DFT results

HfO₂ in the monoclinic P21/c phase, La substituting on 6.25% of cation sites and H on 3.12% of anion sites, zero stress, one Hf₃₀La₂O₆₂H₂ special quasirandom structure (SQS) by r2SCAN+rVV10 → mean Bader charge of La 2.12 e, mean Bader charge of Hf 2.71 e, mean Bader charge of O -1.36 e, mean Bader charge of H -0.63 e
Pca2₁ Hf₀.₂₅Zr₀.₇₅O₂ with 12.5% La on cation sites, compensated by vacancies on 3.12% of O sites, zero stress, one Zr₂₁Hf₇La₄O₆₂ special quasirandom structure (SQS) by r2SCAN+rVV10 (remark: the polar phase is strongly distorted) → mean Bader charge of La 2.15 e, mean Bader charge of Zr 2.68 e, mean Bader charge of Hf 2.72 e, mean Bader charge of O -1.35 e